Formula  Space group  Functional  E_form [eV/atom]
Y2Ge5  Pmmn  r²SCAN  -0.55
AgAuSe  C2/m  r²SCAN  -0.12
beryllium chromium sulfide Be15CrS16  R3m, #160  r²SCAN  -1.16
YMg4Pd  Pmma  r²SCAN  -0.34
Ba6Bi13Se26  Pm  r2SCAN+rVV10  -0.97
Ag2TeSe  Cm, #8  r2SCAN+rVV10  -0.01
Ba24Mn7O36(AsO4)  Imm2, #44  r2SCAN+U  -2.65
barium palladium antimonide BaPdSb2  Cmcm, #63  r2SCAN+rVV10  -0.92
copper ruthenium molybdenum oxide Cu16RuMo7O32  P1, #1  r²SCAN  -1.30
ScIn8Ga16Al7O48  C2, #5  r2SCANh  -2.33
Zr3SiN2  P63/mmc  r²SCAN  -1.47
lutetium cadmium oxide Lu2CdO4  Fd-3m, #227  r²SCAN  -3.05